First-principles data

Compound	Symmetry	System	Functional	Remark	Result
Cu$_{2}$CrSe$_{4}$	I$\bar{4}$2m	+1% [001] uniaxial strain	rev-vdW-DF2	-	volume per atom 22.0 Å3/atom
AgLiWO$_{4}$	I$\bar{4}$	-	PET-OMat-S (machine-learned potential)	-	compression modulus 35 GPa
HfZrTiVS$_{8}$	P2/m	-	LDA	doubtful: it includes the strain energy of another functional's geometry	formation enthalpy -1.40 eV/atom
AuGaSe2	Ibam	-	SCAN	doubtful: it includes the strain energy of another functional's geometry	formation enthalpy -0.23 eV/atom
NiRu$_{7}$	Fm$\bar{3}$m	-	HSE06	-	density of states N(E) averaged over approximately E$_{F}$ ± 0.2 eV 0.598 states/eV per atom
rock-salt InSe	Fm-3m	-	GGA-PBEsol	-	volume per atom 24.3 Å3/atom
Ba$_{3}$SiO	Pm$\bar{3}$m	-	r²SCAN	-	volume per atom 30.8 Å3/atom
CsBe$_{4}$As$_{2}$P	C2/m	-	HSE06	-	average Cs-site bond length (18 nearest neighbors) 3.764 Å
IrF$_{4}$ (iridium tetrafluoride)	Fdd2	(100)-plane biaxial strain: +0.5%	r²SCAN	-	total magnetic moment per atom 0.20 μ_B/atom
Hf2FeN	R3m	-	MACE-MPA-0 (machine-learned potential)	-	compression modulus 127 GPa
Ba2PtNi3	R-3m	-1% uniaxial strain along [0001]	r²SCAN	-	a-axis lattice constant 5.471 Å; c 12.98 Å; theoretical density 9.565 g/cm3; average nearest-neighbor distance 2.823 Å; shortest Ba nearest-neighbour distance 3.112 Å; distance from barium to the furthest atom in its first coordination sphere 3.325 Å
ScAlSi$_{2}$	P$\bar{3}$m1	constrained to the YAlSi$_{2}$ lattice	GGA-PBEsol	-	density of states N(E) averaged over approximately E$_{F}$ ± 0.2 eV 0.330 states/eV per atom; Voigt–Reuss–Hill shear modulus 27.27 GPa; aggregate Young's modulus Y (VRH) 70.74 GPa; second-order elastic constant C$_{11}$ 112.9 GPa; second-order elastic constant C$_{12}$ 63.67 GPa; second-order elastic constant C$_{13}$ 30.59 GPa